Computed values

Task: estimate the HSE06 on r2SCAN+rVV10 geometries result for wurtzite GaN with Ca on 8.33% of the cation sites and Zr on 8.33% of the cation sites (stress-free, one quasi-random Ga40Ca4Zr4N48 cell, lowest unconstrained path found for polarization reversal in 48 formula units) (remark: not checked against measurements).
Answer: switching barrier 84.2 meV per formula unit

Task: estimate the ωB97M-V/SMD//B3LYP-D4 with no outer waters result for [MoCl3(H2O)3]⁰(aq) (octahedral, spin multiplicity 4).
Answer: Wiberg bond order from Mo to Cl 0.63, lowest Wiberg bond order from Mo to water 0.28 and highest Wiberg bond order from Mo to water 0.29

Q: What does ωB97M-V/C-PCM//B3LYP-D4 give for the aqueous cleavage of the Si-N bond of Si(NH2)2F-NHSiH3 (a cluster model of silicon nitride) by HO2⁻ (keeping its O-O bond) (3 further explicit waters, etchant at 1 mol/L, associative path) (remark: this method missed its lab check; in ωB97M-V/SMD it lies below a neighboring minimum, so is no barrier from that side)?
A: The Gibbs energy of the second transition state relative to the separated reactants (H transfer, 25 °C) is 28.7 kJ/mol.

Q: What does transition-state theory on rev-vdW-DF2//r2SCAN+rVV10 give for the reaction [C5H6O2]H* + Ru(dmpd)2 → [C5H6O2]Ru(dmpd)* + Hdmpd (Ru(dmpd)2 = bis(2,4-dimethylpentadienyl)ruthenium) at a full inhibitor layer of acetylacetone (enol) (bound by Hacac → C5H7O2* + ½ H2; 2.5 per nm²), less one molecule per cell, on clean (0001) facet of Ru (1.57 nm² surface unit cell, gas-phase pressure of 10 Pa) (remark: not checked against measurements; from a constrained structure, not a true saddle; with estimated vibrations)?
A: The log10 of the rate constant of the reaction from the adsorbed state in s⁻¹ (250 °C) is -1.2.

Q: What does r2SCAN give for an O atom (bonded to 1 Ga and 3 Zn; 3.65 Å from the defect) at an O vacancy holding one H (charge +1; as H on metal; the missing O was bonded to 4 Zn; nearest metals Zn at 1.8 Å, Zn at 2.0 Å, Zn at 2.5 Å, Zn at 3.0 Å and Ga at 3.0 Å) in amorphous Ga-Zn mixed oxide with a molar Ga-to-Zn ratio of 1:2 (remark: such values missed their lab check; a learned potential made the glass)?
A: The quadrupole coupling C_Q of ¹⁷O is -3.86 MHz and the field-gradient asymmetry η is 0.00.

Task: estimate the rev-vdW-DF2//r2SCAN+rVV10 result for Ga(NMe2)3 adsorbed on bare wurtzite ZnO(10-10) (associative (non-dissociative) adsorption at 0.75 nm⁻²) (remark: not checked against measurements; counts from the monomer, though the vapour can be largely dimers).
Answer: adsorption energy (negative if bound) -2.92 eV

Q: What does optB88-vdW//rev-vdW-DF2 give for the reaction CH3C(CH2)NCCHN* → CH2C(CH2)NCCHN* + H* on Ni-terminated δ-Ni2Si(100) (axes b < a < c) (remark: the same calculation in rev-vdW-DF2 missed its lab check)?
A: The activation barrier from the adsorbed reactant is 0.81 eV.

Task: estimate the PBEsol result for monoclinic HfO2 with a (102) twin boundary (remark: from thin grains and few k-points, so it can be tenths of an eV off).
Answer: highest occupied level relative to the bulk valence band maximum -0.03 eV and lowest empty level relative to the bulk conduction band minimum 0.13 eV

Q: What does PBEsol + Boltzmann transport with a constant mean free path give for SrAg (Pnma) (r²SCAN geometry, b < c < a setting) (remark: the same calculation in r2SCAN missed its lab check)?
A: The apparent carrier density from the size of the mean Hall coefficient at 295 K is 8.55 ×10²² cm⁻³ and the Hall mobility at 295 K per nm of mean free path is 0.336 cm²/(V s).

Q: What does scalar-relativistic MP2 give for a two-atom system of uncharged Y and Tc in free space (lowest-lying state found, central collision (b = 0), energy in the centre-of-mass frame) (remark: not checked against measurements; less sure, as one determinant describes the pair poorly)?
A: The distance of closest approach (at 1000 eV) is 0.661 Å.

Task: estimate the RPBE on r2SCAN geometries result for Mo impurity in hafnium(III) nitride (Fm-3m) (chemical-potential range limited by precipitation of the pure elements or by vacancies forming spontaneously, without other compounds as competing phases) (remark: the same calculation in r2SCAN missed its lab check).
Answer: equilibrium activation energy of diffusion by Hf vacancies, from its most stable site (Hf-rich) 4.50 eV and equilibrium activation energy of diffusion by Hf vacancies, from its most stable site (N-rich) 3.73 eV

Q: What does r2SCAN-D4//PBE0-D3(BJ) give for the gas-phase reaction VCl3(NiPr2) → VCl3 + NiPr2 (remark: not checked against measurements)?
A: The bond dissociation enthalpy at 298 K is 286.3 kJ/mol.